Crystal	Space group	System	Theory	Result
MgCuAgZn6	#8	under biaxial strain of +1.5% in the (010) plane, other dimensions fixed	r2SCAN	mean distance to the nearest neighbour 2.681 Å; shortest distance from Mg to its first shell of neighbours 2.759 Å; longest distance from Mg to its first shell of neighbours 2.908 Å
Co2AgCu	#99	-	r2SCAN	volume 13 Å³/atom
NbCo3	#139	-	LDA	volume 11 Å³/atom
CsMg2Cd2As3	#115	-	rSCAN	theoretical band gap 1.2 eV